DFT results

Task: estimate the ωB97M-V/C-PCM//B3LYP-D4 result for Al-O bond scission in Al(OH)2(H2O)-OSi(OH)3 (Al silicate cluster model) by aqueous HF in the presence of H3O⁺ (3 further explicit waters, etchant at 1 mol/L, its parts already together, a path on which the metal first binds the new group) (remark: this method missed its lab check; the change with temperature is unreliable; the metal has fewer neighbors than in many solids, so may react far more easily than its film; the metal may hold too few waters; ωB97M-V's barriers on metals are below measured ones; forms with a further bridge, which can be much lower, were left out).
Answer: log10 of the pseudo-first-order Eyring rate constant per bond in s⁻¹ at 80 °C and 1 mol/L preassociated etchant -0.9

Q: What does transition-state theory on optB88-vdW//r²SCAN+rVV10 give for the reaction O-[C3H9Si]* + Hf(NMe2)4 → O-Hf(NMe2)3* + [C3H9Si]NMe2 (Hf(NMe2)4 = tetrakis(dimethylamido)hafnium) at a full inhibitor layer of hexamethyldisilazane (bound by SiMe3(NHSiMe3) + H* → SiC3H9* + SiC3H11N; 2.5 per nm²) on amorphous HfO2 surface with an OH density of 6.7 nm⁻² (1.19 nm² cell, gas at 10 Pa) (remark: not checked against measurements; an unconfirmed saddle; one patch of a glass that a learned potential made; other bonds change too; with estimated vibrations)?
A: The log10 of the site-normalised net rate (s⁻¹) at 150 °C, parallel reactions not considered is -17.4, the log10 of the site-normalised net rate (s⁻¹) at 250 °C, parallel reactions not considered is -15.6 and the log10 of the site-normalised net rate (s⁻¹) at 350 °C, parallel reactions not considered is -14.4.

Task: estimate the rev-vdW-DF2 on r²SCAN+rVV10 geometries result for a single O atom on freestanding 1L h-BN with one V_N defect (the relaxed defect's two sides differ, and one is called the upper, where it lands from above).
Answer: total magnetization 1 Bohr magnetons

Task: estimate the rev-vdW-DF2 result for HMe-amd adsorbed on Si-terminated MnP-type RhSi(011) (axes b < a < c) (HMe-amd: N,N'-dimethylacetamidine).
Answer: ΔE_ZPE,ads 0.06 eV, q_Bader(ads) -0.09 e, ΔWF on adsorption, 1.58 nm² per adsorbate -1.27 eV and top harmonic vibrational frequency of the adsorbed species 3075 cm-1